First-principles data

DFT-PBE run on WTe2, sheet, -0.8% biaxial strain in its plane finished: ionisation energy = 4.67 eV
DFT-PBEsol run on ZnCl2, sheet finished: ionisation energy = 7.73 eV
DFT-r2SCAN run on MoTe4W, free-standing 2D crystal, isotropic in-plane strain of +0.8% finished: ionisation energy = 4.99 eV
DFT-r2SCAN run on WSe2, sheet, +1% biaxial strain in its plane finished: ionisation energy = 5.39 eV
DFT-PBEsol run on STeW, free-standing 2D crystal (remark: doubtful) finished: ionisation energy = 4.04 eV
DFT-r2SCAN run on BiAsSe2Te, sheet (remark: doubtful) finished: ionisation energy = 6.09 eV
DFT-PBE run on Ga2SeS, sheet, +2% biaxial strain in its plane (remark: doubtful) finished: ionisation energy = 5.82 eV
DFT (LDA) run on GeSc2Te4, free-standing 2D crystal finished: ionisation energy = 5.40 eV
DFT-PBEsol run on GaInSe2, free-standing 2D crystal (remark: doubtful) finished: ionisation energy = 5.84 eV
PBE0@PBE run on Ga5InTe6, free-standing 2D crystal, isotropic in-plane strain of -2.4% finished: ionisation energy = 5.53 eV
DFT-PBE run on boron arsenide, free-standing 2D crystal finished: ionisation energy = 4.92 eV
HSEsol run on InSbSeTe2, free-standing 2D crystal, at the lattice parameters of BiSbSeTe2 (remark: doubtful) finished: ionisation energy = 5.98 eV
HSE06@PBE run on Ge3Se4Sn, free-standing 2D crystal, isotropic in-plane strain of +0.8% (remark: doubtful) finished: ionisation energy = 4.79 eV
HSE03 run on BiScSe4Sn, free-standing 2D crystal (remark: doubtful) finished: ionisation energy = 6.25 eV
DFT-HSE06 run on Cl4Cr3InO4, free-standing 2D crystal (remark: doubtful) finished: ionisation energy = 7.41 eV
LAK run on BiSb5Se9, free-standing 2D crystal, uniaxial strain of +2.4% in the sheet plane, transverse to the shortest primitive vector finished: ionisation energy = 5.54 eV